supported Zn_4 cluster on Ru(0001) with a quarter-monolayer (2×2) adlayer of hcp-site O, lowest-energy 3D or upright configuration; r²SCAN+rVV10 (remark: the slab's magnetism may be an artefact); shortest Zn-Zn distance within the cluster 2.39 Å; shortest distance to a surface O atom 1.96 Å; net Bader charge on the cluster 1.11 e; net Hirshfeld spin moment on the cluster 0.0 μB; adhesion energy against the free cluster frozen in this shape (positive if bound) 5.04 eV
single Mn adatom on 1L h-BN; r²SCAN+rVV10 (remark: this method missed its lab check on metal adatoms); adsorption energy from the free atom (negative if bound) -0.166 eV
clean GaN(10-10), strained by −1.5% in its plane, reaction NH3(g) → NH2* + H* (dissociative adsorption; NH2 goes to the Ga atom and H to the N atom) at two bonded surface atoms (bare Ga and bare N), 1.28 nm² cell; r²SCAN+rVV10; N-Ga distance at the transition state (a bond that the reaction forms) 1.97 Å; H-N distance at the transition state (a bond that the reaction forms) 1.39 Å; N-H distance at the transition state (a bond that the reaction breaks) 1.28 Å; lower bound on the transition state's imaginary frequency 1392 cm-1
BH3* → BH2* + H* on Ir(111) precovered with 21.3 B/nm², surface cell area 1.03 nm²; RPBE//rev-vdW-DF2 (remark: not checked against measurements; the surface itself rearranges; the layer rearranges into a higher form than its reference, and a lower one may exist; the search may have missed a lower arrangement of the layer); reaction energy (each species adsorbed separately) -1.01 eV
a-InGaZnO4 at a low density of 5.24 g/cm³, In atom (bonded to 6 O; to 7 O without the defect; 2.47 Å from the defect) at an O vacancy (charge +2; the missing O was bonded to 1 In, 1 Ga and 1 Zn; nearest metals Ga at 2.4 Å, In at 2.5 Å, Zn at 2.6 Å, Ga at 2.8 Å and Zn at 3.3 Å); LAK on r²SCAN geometries (remark: such values missed their lab check, which had only other elements; a learned potential made the glass); quadrupole coupling C_Q of ¹¹⁵In 236 MHz
rutile (TiO2), Hg at the Ti position (Hg_Ti), spin-polarized, total moment 0 μB at charge state 0 and 1 μB at charge state -1, not the lowest-energy structure but a metastable one at charge state 0; HSE06 (remark: one charge is never the lowest (negative U); depends on the cell's size; such energies were too low in their lab check); vertical emission energy if radiative (electron capture at charge 0) 1.57 eV
free-standing (101) slab of nonpolar orthorhombic (Pbcn) HfO2 with 8 cation layers, indexing cell 4.9 Å × 5.7 Å × 5.2 Å, H2O uptake of 2 per 41 Å² per side; LDA on r²SCAN+rVV10 geometries (remark: not checked against measurements; sensitive to the arrangement of H); magnitude of the difference between its faces' vacuum levels 0.00 eV
hexagonal La2O3, Sr at the La position neighboring a H interstitial defect (Sr_La–H_i), charge 0, C1 symmetry, local vibrational mode: the 2nd highest of 3, a bend or wag of H across its bond to O; r2SCAN; share of the mode's kinetic energy (on the defect's H) 0.99; angle of the motion from the c axis (for the defect's H) 86 degrees